Simulation summary

Task: estimate the HISS result for a Si dangling bond bonded to two C atoms and one N atom near the interface between nitrided SiO2 and 4H-SiC(11-20) (0.6 Å into the 4H-SiC from interface 1, total charge 0, reaction: Si-F + H2O → Si-OH + HF) (remark: one path at one site in one model; an end point may not be fully relaxed; more than one step, with one saddle converged; the path dips below its start; the reactants have a lower arrangement; not checked against measurements).
Answer: E_a,fwd 1.24 eV